Computed values

Hf2N2Se (Immm, orthorhombic)
functional: GGA-PBEsol
calculated direct band gap: 1.828 eV

Pd3Ta2(110) slab (I4/mmm, tetragonal), d_slab = 4.0 Å
functional: GGA-PBEsol
DOS within ~0.2 eV of EF: 1.033 states/eV per atom

Co2RuTa(100) slab (I4/mmm, tetragonal), d_slab = 3.7 Å
functional: v2-sregTM
net spin moment: 0.6 μB per atom

ω-titanium, substitutional La (14-fold site), 11.1% La doping
functional: LAK
DOS within ~0.4 eV of EF: 1.234 states/eV per atom

Mo2TaTi(010) slab (Cmcm, orthorhombic), d_slab = 8.9 Å
functional: r²SCAN+SOC
DOS within ~0.2 eV of EF: 1.040 states/eV per atom

CrF6Ni (R-3, rhombohedral), substitutional Cl impurity at the F site, 1 in every 24 substituted
functional: N12-SX
remark: doubtful
calculated width of the largest electronic gap close to EF: 1.933 eV

Ta2MoZn (P4/mmm)
functional: HSE
DOS within ~0.4 eV of EF: 0.325 states/eV per atom

NiPd2(001) slab (I4/mmm, tetragonal), d_slab = 10.9 Å
functional: HSE
remark: doubtful: the cells may be in different spin or electronic states, so their differences needn't come from the stated change
workfunction: 4.8 eV

Ga4Al3P2As5 (Cm), neutral As vacancy (site 5 of 5), 42-atom cell
functional: r²SCAN+D3(BJ)-ATM
total spin magnetic moment of the cell: 1 μ_B
largest local magnetic moment (spin contribution): 0.139 μ_B

NbRu2V(110) slab (P4/mmm, tetragonal), d_slab = 6.2 Å
functional: HISS
calculated bandgap energy: 0.0 eV

BiGaSb2Te6 (Cm, monoclinic), two-dimensional structure, number of layers: 3
functional: HSE03
conduction band minimum below the vacuum level: 4.3 eV

BeS2Zn(110) slab (I-42d, tetragonal), d_slab = 7.2 Å
functional: HSE
calculated bandgap energy: 4.3 eV